DFT results

single Co adatom on one pseudomorphic layer of Ir grown on Cu(111); r2SCAN+rVV10 (remark: probably depends on the cell's size; the added element's arrangement is assumed); distance to the nearest Ir atom (at its lowest site) 2.44 Å; height above the clean surface's outermost atom (at its lowest site) 1.93 Å; Bader charge (at its lowest site) 0.57 e; magnitude of its Hirshfeld spin moment (at its lowest site) 2.23 μB
a single W adatom on one layer of pseudomorphic Cu on Ir(111); r2SCAN+rVV10 (remark: the adatom is metastable, as it's lower once it enters or rearranges the surface; it's partly embedded in the top layer; the added element's arrangement is assumed); distance to the nearest Ir atom (at its lowest site) 2.28 Å; height above the clean surface's outermost atom (at its lowest site) 0.22 Å; Bader charge (at its lowest site) 0.78 e; magnitude of its Hirshfeld spin moment (at its lowest site) 0.00 μB